Simulation summary

Crystal  System  Method  Remark  Result
hydrogen-covered germanium (001) 2×1 surface  neutral Al atom on Ge's site, A = 1.28 nm² per surface cell  r2SCAN+rVV10  -  bond-averaged d(Al–host) for Al in the surface atomic layer 2.53 Å; mean Al–host bond length with Al one atomic layer below the topmost layer 2.48 Å; mean Al–host bond length in the third atomic layer (between the dimer rows) 2.48 Å; ⟨d(Al–host)⟩, layer 3, under a dimer row 2.45 Å; mean Al–host bond distance at a fourth-layer site between the dimer rows 2.47 Å; mean aluminum–host bond length in the fourth atomic layer under a dimer row 2.43 Å
hydrogen-covered Si(001) with a (2×1) reconstruction  neutral Al atom on Si's site, in-plane supercell area of 2.36 nm²  r2SCAN+rVV10  a state is metallic, and so sensitive to the k-mesh  mean length of the Al atom's bonds to the host (in the second atomic layer) 2.46 Å; mean length of the Al atom's bonds to the host (in the fourth atomic layer (between the dimer rows)) 2.44 Å; mean length of the Al atom's bonds to the host (in the ninth atomic layer) 2.42 Å
clean Si(001)-2×1, with its top layer of Ge  neutral Al atom on Si's site, 2.36 nm² cell  r2SCAN+rVV10  -  mean Al–host bond length in the ninth atomic layer 2.42 Å